Sn2TeSe6 [C2/m], sheet, 1 layer; vdW-DF-C09; electron affinity 5.2 eV
ScGe2 [P21/m, monoclinic]; PET-MAD-S 1.6 (machine-learned potential); volume per atom 18 Å^3/atom
AuRhNb6 [Pm-3, cubic], neutral Rh on the Au site, 32-atom cell, from the pure elements; SevenNet-0 (machine-learned potential); E_form -0.8 eV
BiZr2Sc2As [I4mm, tetragonal], neutral vacant Sc site (9-fold site), 30-atom cell, from the pure elements; GGA-PBEsol; E_form 2.4 eV
Pd2YbSi [Pnma, orthorhombic], (010) face, 6.9 Å film; HSE; work function Φ 3.8 eV
PtTe2 [C2/m, monoclinic], ultrathin sheet, 2 layers; DFT-LDA; D(E) averaged from about 0.2 eV below to about 0.2 eV above EF 0.314 states/eV per atom
SrBa4B3N6 [Im-3m, cubic]; r²SCAN; D(E) averaged from about 0.4 eV below to about 0.4 eV above EF 0.468 states/eV per atom
TiSTe [R-3m, rhombohedral]; rVV10; volume per atom 24 Å^3/atom
Ni2PtCo3 [I41/amd, tetragonal], (001) face, 10.5 Å film; SOGGA; work function Φ 4.7 eV
Ni4PtCo2Fe [P4mm, tetragonal], neutral vacant Ni site (next to 4 Co, 4 Ni and 4 Pt), 32-atom cell, from the pure elements; optPBE-vdW (remark: doubtful: it includes the strain energy of another functional's geometry); E_form 1.2 eV
Mg2SiO4 [P-3m1, trigonal], H-on-O substitution (site 1 of 2), 1 in 24; r²SCAN; a 5.917 Å; lattice parameter c 4.844 Å; average nearest-neighbor distance at the doped site 1.887 Å; volumetric strain based on volume per atom 0.664 %
GaCoFe4 [P4/mmm, tetragonal], Zn-on-Ga substitution, 1 in 4; PET-OMat-S (machine-learned potential); substitutional energy 0.4 eV
Y8CN3 [R-3m, rhombohedral], Ta-on-Y substitution (next to 3 N), 1 in 32; HSE (remark: doubtful: it includes the strain energy of another functional's geometry); substitutional energy 1.8 eV
hexagonal U3O8, (10-10) face, 5.9 Å film; GGA-PBEsol; maximum site-projected spin moment 0.967 μ_B
MnPtSe4 [P2/m]; rev-vdW-DF2; net magnetization 0.4 Bohr magnetons per atom
Al2CoRu2 [I4/mmm, tetragonal], (001) face, 14.0 Å film; r²SCAN; D(E) averaged from about 0.2 eV below to about 0.2 eV above EF 0.301 states/eV per atom; spin polarisation in the vicinity of the Fermi level 1.11 %; maximum site-projected spin moment 2.247 μ_B; orbital moment of the most magnetic element 0.072 μ_B
Pd2ZrSi2 [Cmc21, orthorhombic], (010) face, 16.8 Å film; GGA-PBEsol; work function Φ 4.4 eV
RhNiF6 [R-3, rhombohedral]; r²SCAN; maximum site-projected spin moment 1.806 μ_B
CoCr8 [I4/mmm, tetragonal]; r2SCAN+rVV10; calculated bandgap 0.0 eV
NbTi2Sb [P4/mmm, tetragonal], (110) face, 9.7 Å film; r²SCAN; D(E) averaged from about 0.2 eV below to about 0.2 eV above EF 0.880 states/eV per atom
Ruddlesden–Popper NiK2F4, (001) face, 6.5 Å film; sX-LDA (remark: not the ground state); maximum site-projected spin moment 1.856 μ_B
stannite-type SnCdCu2Se4, Pd-on-Cu substitution, 1 in 8; HSE; calculated E_LUMO − E_HOMO 0.000 eV
CuMgP [P-62m, hexagonal], (10-10) face, 10.9 Å film; r2SCAN+rVV10; surface energy per unit area 1.3 J m⁻²
Zn2Cd3S5 [Imm2, orthorhombic], (100) face, 7.9 Å film; r²SCAN; ionization energy 6.3 eV
TiFe2Ga [Fm-3m]; r²SCAN (remark: doubtful); D(E) averaged from about 0.2 eV below to about 0.2 eV above EF 1.140 states/eV per atom; average Fermi velocity 2.040 10⁵ m/s; spin polarisation in the vicinity of the Fermi level -58.98 %; maximum site-projected spin moment 2.570 μ_B
CaCs2ClI3 [Immm, orthorhombic], (010) face, 6.0 Å film; r2SCAN+D3(BJ); electron affinity 1.2 eV
Ga2CuAu3 [Pmmn, orthorhombic], (001) face, 10.8 Å film; GGA-PBEsol; D(E) averaged from about 0.2 eV below to about 0.2 eV above EF 0.324 states/eV per atom
Ga9AuCu11Mg3Ca6 [C222, orthorhombic]; GGA-PBEsol; D(E) averaged from about 0.4 eV below to about 0.4 eV above EF 0.464 states/eV per atom
LiCu2Si [Fm-3m], (110) surface, 4.0 Å film; rMS-RPBEl (remark: doubtful: it includes the strain energy of another functional's geometry); surface energy per unit area 0.8 J m⁻²
Ni2Hf3Ge4 [C2/m, monoclinic]; TM (remark: doubtful: it includes the strain energy of another functional's geometry); heat of formation -0.7 eV/atom
PdHfSi [P21/m, monoclinic], (010) face, 3.9 Å film; GGA-PBEsol (remark: doubtful: the gap is so narrow that the bands may be crossed or inverted); calculated bandgap 0.1 eV
HgSnS2 [R-3m, rhombohedral]; HSE; calculated bandgap 0.6 eV